First-principles data

When Ti2Ni in Fd-3m, cubic is calculated with r2SCAN meta-GGA, the magnetic moment per atom is 0.09 Bohr magnetons per atom.
We ran r2SCAN meta-GGA on Ca6GeO8 in Fm-3m, cubic and found that its average Bader volume per Ca atom is 11.8 Å³, its average Bader volume per Ge atom is 6.7 Å³ and its average Bader volume per O atom is 16.1 Å³.
We ran r2SCAN meta-GGA on BaLaCo4P4 in P4/mmm and found that its mean combined spin moment of each Co atom and the polarization it induces is 0.74 μ_B.
We ran r2SCAN+rVV10 on CH7F5N6O2S in P-1, triclinic and found that its elastic stiffness constant C24 is -1.5 GPa, its elastic stiffness constant C25 is 0.5 GPa, its elastic stiffness constant C26 is 3.0 GPa, its elastic stiffness constant C34 is 9.2 GPa, its elastic stiffness constant C35 is 2.4 GPa and its elastic stiffness constant C36 is 3.0 GPa.
We ran r2SCAN+rVV10 on C22H13BrO3 in P-1 and found that its electron effective mass in a direction tilted 8 degrees from the a axis is 4.3 mₑ, its m_e* at 15° from the ab-plane normal is 18 mₑ and its effective electron mass along a direction 19° from [010] is 46 mₑ.
When SrGdAuTe3 in Cmcm, orthorhombic is calculated with r2SCAN+rVV10, the enthalpy of formation is -1.38 eV atom⁻¹.
When Rb2Ge2Se5 in C2/c, monoclinic is calculated with r2SCAN+rVV10, the hull distance is 0.0 meV/atom, the cohesive energy is 3.40 eV atom⁻¹ and the volumetric mass density is 4.09 g/cm³. In experiments on Rb2Ge2Se5 (phase not stated), the density is 4.04 g/cm³ (calculated from X-ray cell).
When K7(P6O18)(NO3)·H2O in P1, triclinic is calculated with r2SCAN meta-GGA, the hull distance is 12 meV/atom, the cohesive energy is 4.74 eV atom⁻¹ and the volumetric mass density is 2.47 g/cm³.